| compound | space group | method | remark | result |
|---|---|---|---|---|
| MgAl2Se4 | Pm | r2SCAN+rVV10 | - | shear modulus of elasticity 19 GPa; E 50 GPa |
| Ge2TaSe4 | P3m1 | r2SCAN+rVV10 | the magnetic order is undecided | magnetization M 0.09 μB/atom |